Calculated properties

GGA-PBE gives Li4SiO4 [P-1] a lattice constant a of 5.052 Å, a lattice constant b of 5.057 Å and a lattice constant c of 7.568 Å.